First-principles data

We ran LDA on orthorhombic Ta2Mo4B3C (Amm2, No. 38) (remark: doubtful: it includes the strain energy of another functional's geometry) and found that its ΔE_mix vs. P4/mbm TaMo2B2 and P4/mbm TaMo2C2 is 35.34 meV per atom.
We ran HSE06+D3(BJ) on monoclinic ordered TaSe0.25S2.75 (Pm, No. 6) (remark: doubtful: it includes the strain energy of another functional's geometry) and found that its enthalpy of formation is -1.02 eV atom⁻¹.